Formula  Space group  System  Method  Remark  ΔE_f [eV]
Sc₂GaAlO₆  R3  neutral Liᵢ, 40-atom cell, chemical potentials of the pure elements  SevenNet-l3i5 (machine-learned potential)  -  0.23
TaSnS₄  P-3m1  neutral Vac_Sn, 24-atom cell, chemical potentials of the pure elements  PBE+D3(BJ)  -  5.14
Sn₃ZnO₄  P-1  neutral Vac_Sn (site 2 of 3), 32-atom cell, chemical potentials of the pure elements  r2SCAN+D3(BJ)-ATM  -  2.50
TiTaC2  R-3m  neutral Ti vacancy, 32-atom cell, from the pure elements  DFT (r2SCAN)  doubtful: it includes the strain energy of another functional's geometry  7.28